Simulation summary

According to r2SCAN+rVV10, a neutral Ga atom on Si's site in Si(001)-(2×1)-Cl surface (2.36 nm² surface cell) (remark: this method missed its lab check) has a sixth-layer segregation energy, referenced to the ninth layer, negative if favourable of -0.01 eV and a segregation energy from the ninth atomic layer to the top atomic layer, with that site's Cl gone to the gas as ½ Cl2 (negative if favourable) of 1.55 eV.
According to HSE06 on r2SCAN geometries, an O atom (bonded to 1 In and 2 Ga at 1.83 to 2.14 Å) in low-density amorphous structure of InGaZnO<sub>4</sub> at 5.53 grams per cubic centimetre (quenched sample no. 6, free of defects) (remark: such values missed their lab check; a learned potential made the glass) has an oxygen-17 quadrupolar coupling C_Q of 5.37 MHz.
At the GGA-PBEsol level, Lu-substituted wurtzite GaN (8.33% cation-site substitution) (zero stress, one Ga<sub>44</sub>Lu<sub>4</sub>N<sub>48</sub> special quasirandom structure (SQS), single-domain) (remark: the same calculation in r2SCAN+rVV10 missed its lab check) shows a piezoelectric coefficient d<sub>33</sub> of 4.4 pm/V, a piezoelectric coefficient d<sub>31</sub> of -2.1 pm/V, a piezoelectric coefficient d<sub>15</sub> of -3.4 pm/V and an effective piezoelectric coefficient d33,f of a clamped film along c of 3.04 pm/V.
At the GGA-PBEsol level, the band of the Si-Si stretch of SiH2 bonded to Cl and Si (mixed with the motion of the slab's own bonds; one mode per cell) at the reacting site after the step SiH2Cl2(g) → SiH2Cl* + Cl* (at the two atoms of one dimer (bare Si and bare Si)) on H/Si(001)-(2×1) (fully covered apart from the reacting sites) (cell area 2.4 nm²) (remark: not checked against measurements; the product may have lower forms; rough, from few k-points) shows an IR intensity per cell summed over both in-plane directions of 3.8 km/mol.
According to optB88-vdW//r2SCAN+rVV10, the reaction [C5H7O2]* + MoO2Cl2 → Cl* + [C5H7O2]MoO2Cl* at a full inhibitor layer of acetylacetone (enol) (bound by Hacac + OH* → C5H7O2* + H2O; 3.6 per nm²), less one molecule per cell, on amorphous Al2O3 with 7.2 OH per nm² (1.11 nm² cell) (remark: not checked against measurements; a surface atom is drawn up, over an unknown barrier; one patch of a glass that a learned potential made; the slab has a lower form) has a ΔE, separated reactants → adsorbed products of -0.30 eV.
According to ωB97M-V//ωB97X-D3(BJ), gaseous AlOF (name: fluorooxoaluminium) has a cation energy change on optimisation from the neutral molecule's geometry of -0.24 eV and a change in anion energy upon geometry optimization from the neutral structure of -0.42 eV.
At the r2SCAN + a Boltzmann size-effect model level, Pd<sub>2</sub>Be (space group #139) (single-crystalline, (111) top surface, in-plane current with I ⟂ [1-10], specularity parameter p = 0 at all surfaces) (remark: not checked against measurements; its bulk resistivity comes from a calculation that missed its lab check) shows a 295 K resistivity of a 5 nm-thick film of 13.3 micro-ohm cm, a 295 K resistivity of a 10 nm-thick film of 9.43 micro-ohm cm and a 295 K resistivity of a 20 nm-thick film of 7.17 micro-ohm cm.
At the HSE06 hybrid DFT level, tantalum at the aluminum position (Ta<sub>Al</sub>) in Al<sub>7</sub>BN<sub>8</sub> (space group #8) (chemically ordered alloy, 4b site, 4 N neighbors, mean bond length 1.90 Å) (remark: a further charge may be stable) shows a highest stable charge state of 2 e.
At the transition-state theory on ωB97M-V//r2SCAN+rVV10 level, the reaction O-H* + MoO2Br2 → O-MoO2Br* + HBr on methyl-functionalized amorphous SiO<sub>2</sub> (model of SiOCH) with 2.8 Si-CH<sub>3</sub>/nm² and 1.4 OH/nm² (1.45 nm² slab cell, gas phase at 10 Pa) (remark: r2SCAN+rVV10 missed its lab check on sticking probabilities; one patch of a glass that a learned potential made; the slab may have a lower form) shows an Arrhenius activation energy for reaction from the adsorbed state (250 °C) of 0.84 eV, a log10 of the forward rate constant from the adsorbed state (s⁻¹) at 250 °C of 4.2, a log10 of the rate constant of the reverse reaction in s⁻¹ at 250 °C of 5.8 and a log10 of the reaction probability per surface collision at 250 °C of -7.4.
At the LAK on r2SCAN geometries level, a Zn atom (bonded to 4 O; 3.73 Å from the defect) at an O vacancy (charge +2; the missing O was bonded to 2 In and 1 Zn; nearest metals In at 2.0 Å, In at 2.1 Å, Zn at 2.8 Å, Zn at 3.3 Å and Zn at 3.5 Å) in amorphous ternary oxide containing indium and zinc in a mole ratio of 1 to 1 (remark: such values missed their lab check; a learned potential made the glass) shows a ⁶⁷Zn quadrupolar coupling constant C_Q of -17.9 MHz.
At the ωB97M-V//ωB97X-D3(BJ) level, gaseous Rh(EtCp)(CO) (name: carbonyl(ethylcyclopentadienyl)rhodium) shows a Rh 4d character of the excess-electron orbital in the relaxed anion of 44 %, a C 2p character of the excess-electron orbital in the relaxed anion of 30 %, a Rh 5s character of the excess-electron orbital in the relaxed anion of 17 % and a root-mean-square (RMS) radius of the orbital occupied by the extra electron in the geometry-optimized anion of 1.9 Å.
According to r2SCAN meta-GGA, the Al adatom on Al/Cu-terminated D513 Cu2Al3(10-10) (bulk-truncated surface, most stable termination) (remark: this method missed its lab check on pure metals' adatoms; this ideal face wouldn't be stable in equilibrium) has a diffusion barrier E<sub>m</sub> along [010] of 1.18 eV and a migration energy E<sub>m</sub> for motion across [010] of 0.69 eV.
According to harmonic transition-state theory on RPBE//rev-vdW-DF2, the elementary step CH<sub>2</sub>CO* + O* → CHCO* + OH* on Co(0001) has a log10 of the forward rate constant in s⁻¹ at 200 °C, per site at unit coverages of 3.7, a log10 of the forward rate constant in s⁻¹ at 300 °C, per site at unit coverages of 5.3, a log10 of the forward rate constant in s⁻¹ at 400 °C, per site at unit coverages of 6.6 and a log10 of the site-normalized backward rate constant in s⁻¹ at unit coverages, 300 °C of 3.0.
According to rev-vdW-DF2, the reaction cyclo[C(CHCH)CH(O)CHCHCHCH]* → cyclo[C(CHC)CH(O)CHCHCHCH]* + H* on Ru(10-15) has a C-H bond length in the transition state (breaking bond) of 1.47 Å, a TS imaginary mode frequency with a frozen slab (absolute value) of 701 cm^-1, a net QTAIM charge on the adsorbate in the transition state of -1.43 e and a ZPE correction to the forward barrier of -0.08 eV.
At the HSE06 on r2SCAN geometries level, Be on Al's site at the inversion domain boundary of the type IDB* on (10-10) in AlN (space group P63mc) (charge -1) (remark: not checked against measurements) shows a ΔE<sub>seg</sub> (site adjacent to the fault plane, nearest position, negative = segregation favored) of -0.156 eV.
According to PBEsol ΔSCF on r2SCAN geometries, a carbon–hydrogen defect pair (C<sub>O</sub>–H<sub>i</sub>) in bixbyite In<sub>2</sub>O<sub>3</sub> (space group #206) (charge -1, atom: O with 4 In at 2.09 to 2.36 Å, 2.8 Å from the defect) (remark: such values missed their lab check) has a ΔBE(O 1s) vs. defect-free bulk of -0.74 eV.
According to rev-vdW-DF2//r2SCAN+rVV10, the reaction Hf(CH3)2* + F* + CH4(g) → Hf(CH3)3* + HF(g) at a top Hf atom (originally bonded to 6 F) on glassy HfF<sub>4</sub> (1.39 nm² surface cell) (remark: not checked against measurements; one site of one small amorphous model) has a reaction energy of the ligand's uptake of 2.81 eV.
At the TASK level, V_O with added N near the a-Al<sub>2</sub>O<sub>3</sub>/a-In<sub>3</sub>GaZn<sub>2</sub>O<sub>8</sub> interface (0.6 angstroms inside the In<sub>3</sub>GaZn<sub>2</sub>O<sub>8</sub> (amorphous) from interface 2) (remark: one site in one model; shallow levels aren't counted; includes a wider rearrangement of the stack) shows a stable charge state at the a-In<sub>3</sub>GaZn<sub>2</sub>O<sub>8</sub> VBM of 3 e and a q at E<sub>F</sub> = E<sub>CBM</sub> of amorphous In<sub>3</sub>GaZn<sub>2</sub>O<sub>8</sub> of -1 e.
According to binary-encounter-Bethe (BEB) theory on Hartree-Fock orbitals with an ωB97M-V threshold, gaseous (CF3CO)2O (name: trifluoroacetic anhydride) (remark: not checked against measurements) has a total ionisation cross section σ<sub>ion</sub> for 100 eV electrons of 13.6 Å², a total ionisation cross section σ<sub>ion</sub> for 200 eV electrons of 12.8 Å², a total ionisation cross section σ<sub>ion</sub> for 500 eV electrons of 8.63 Å² and a total ionisation cross section σ<sub>ion</sub> for 1000 eV electrons of 5.54 Å².
According to r2SCAN meta-GGA, polar orthorhombic (Pca21) Hf0.5Zr0.5O2 with Al on 6.25% of the cation sites and compensating vacancies on 1.56% of the O sites ((001) film at -2% biaxial strain, one quasi-random Hf15Zr15Al2O63 cell, single domain, axis 1 the long one and 3 along the polarization as counted from fluorite) (remark: not checked against measurements) has a substrate-clamped piezoelectric constant d<sub>33</sub>,f in the out-of-plane direction of -1.89 pm/V.
According to r2SCAN-D4/SMD//B3LYP-D4 with no outer waters, the binding of F⁻ to [CoF<sub>2</sub>(H<sub>2</sub>O)<sub>4</sub>] in water to give [CoF<sub>3</sub>(H<sub>2</sub>O)<sub>2</sub>]⁻ and 2 H<sub>2</sub>O (remark: the same calculation in ωB97M-V/SMD missed its lab check; the method's mean absolute error on like measurements is 8.8 log units) has a log10 of the complex formation constant at 25 °C of 11.4.
According to r2SCAN-D4//ωB97X-D3(BJ), gaseous GaF2(OH) (name: difluoro(hydroxo)gallium) (remark: not checked against measurements) has an ionisation energy (vertical) of 12.48 eV, a first adiabatic ionization energy of 11.76 eV, a vertical electron affinity of 0.47 eV, an EA_adiab of 1.48 eV and a vertical photodetachment energy of the anion of 2.75 eV.
At the ωB97M-V/C-PCM//B3LYP-D4 level, H<sub>3</sub>PO<sub>4</sub>-induced splitting of Si(OSiH<sub>3</sub>)<sub>3</sub>-OSiH<sub>3</sub> (SiO<sub>2</sub> model cluster) at its Si–O bond under aqueous conditions (with 3 extra explicit water molecules and 1 M etchant, via an associative route other than the lowest route identified) (remark: this method missed its lab check) shows a largest free energy barrier at 25 °C measured from the reactants or any preceding minimum of 92.0 kJ mol⁻¹.
According to r2SCAN+rVV10, atomic S adsorbed on hydroxylated monoclinic ZrO<sub>2</sub>(-111), with 4.5 bridging OH per nm² (coverage of 0.75 nm⁻²) has a surface preparation energy (distortion to the adsorption geometry) of 0.69 eV, an adsorbate-surface interaction energy E<sub>int</sub> at the adsorbed geometry of -3.11 eV, a nonlocal dispersion contribution to the adsorption energy of -0.21 eV, a ΔZPE of adsorption of 0.05 eV and a highest adsorbate harmonic frequency of 704 cm^-1.
According to rev-vdW-DF2, a 5-layer stack of MoS2 in AbA BcB AbA BaB CbC stacking (site order: bottom to top, uppercase = anion) (remark: not checked against measurements) has a lattice const. (fixed to the 1L value) of 3.163 Å, a layer-layer binding energy per vdW interface of 22.69 meV/Å^2, an electrostatic potential difference (vacuum above minus vacuum below) of 63.0 mV and an out-of-plane dipole moment per unit area P_2D (positive upward) of 0.558 pC/m.
According to r2SCAN+rVV10, free-standing 1T-SnSe<sub>2</sub> monolayer with Bi at the Sn site (remark: a lower bound, as the guest's own compounds aren't counted; not checked against measurements) has a formation energy of the neutral defect (Sn-rich, Bi from solid Bi) of 1.10 eV and a formation energy of the neutral defect (Se-rich, Bi from solid Bi) of -0.01 eV.
According to LAK on r2SCAN geometries, a Zn atom (neighbours O at 1.87, 1.92 and 2.00 Å; nearest metal In at 2.81 Å; 2.88 Å from the defect) at an O vacancy holding one H (charge 0; as H on metal; the missing O was bonded to 2 In and 1 Zn; nearest metals In at 2.3 Å, Zn at 2.5 Å, Zn at 2.6 Å, In at 2.7 Å and In at 2.8 Å) in amorphous ternary oxide containing indium and zinc in a mole ratio of 1 to 5 (remark: a learned potential made the glass; the structure isn't a minimum in HSE06; this form is never the stable one in HSE06) has a local s spin magnetization inside the PAW sphere of 0.032 electrons, a p contribution to the atom's net spin in its projector augmented-wave (PAW) sphere of 0.055 electrons and a d-projected spin population within the atomic PAW sphere of 0.015 electrons.
At the GGA-PBEsol level, HfO<sub>2</sub> (polar orthorhombic Pca2₁) doped with Gd on 6.25% of the cation sublattice and charge-balanced by vacancies on 1.56% of O sites ((111)-oriented film, ε = -3% (biaxial), one Hf<sub>30</sub>Gd<sub>2</sub>O<sub>63</sub> special quasirandom structure, monodomain, x1 along the long cell axis, x3 along P referenced to fluorite) (remark: not checked against measurements) shows an elastic tensor component C<sub>44</sub> of 85 GPa, an elastic tensor component C<sub>55</sub> of 82 GPa and an elastic tensor component C<sub>66</sub> of 123 GPa.
At the LDA on r2SCAN+rVV10 geometries level, a t-ZrO<sub>2</sub> (101) slab in vacuum (P42/nmc, 6 cation layers) (indices referred to a 3.6 × 3.6 × 5.2 Å cell, clean surfaces, 2 Al substituting for Zr and 1 O vacancy per 45 Å² surface cell, dopants in the second cation layer from the surface) (remark: not checked against measurements) shows a dopant solution energy with corundum Al2O3 and monoclinic ZrO<sub>2</sub> as reservoirs of 0.811 eV per Al and a vacuum-level offset of the doped film minus that of the undoped film (dopant-side face relative to the opposite face) of -0.72 eV.
At the ωB97X-D3(BJ) level, gaseous MnOCl2⁺ (quintet, rearranged, cation of: dichlorooxomanganese) shows a lowest integrated spin density on a single Cl atom (Hirshfeld partitioning) of -0.04 and a highest chlorine atomic spin population (Hirshfeld) of 0.13.
At the scalar-relativistic r2SCAN level, an isolated pair of neutral Ca and Nb atoms (lowest electronic state found, spin-unrestricted) shows a mean-square total spin ⟨S²⟩ at a distance of 0.6 Å of 0.76, a mean-square total spin ⟨S²⟩ at a distance of 0.7 Å of 0.76, a mean-square total spin ⟨S²⟩ at a distance of 0.8 Å of 0.76, a mean-square total spin ⟨S²⟩ at a distance of 0.9 Å of 0.75, a mean-square total spin ⟨S²⟩ at a distance of 1 Å of 3.76 and a mean-square total spin ⟨S²⟩ at a distance of 1.1 Å of 3.76.
At the HISS level, near-interfacial oxygen vacancy in the GeO<sub>2</sub>/Ge(001) system (1.9 Å into the amorphous GeO2 from interface 1, total charge 0, reaction: Ge-Ge + H2 → Ge-H + H-Ge) (remark: one path at one site in one model; may include a change elsewhere in the stack; not checked against measurements) shows an initial-state energy on the reaction path, measured from the bare neutral site and isolated H<sub>2</sub> of 0.18 eV, a ΔE<sub>TS</sub> vs. neutral site + H<sub>2</sub>(g) of 2.74 eV and a formation energy of the final state from the neutral site and gas-phase H<sub>2</sub> of 0.54 eV.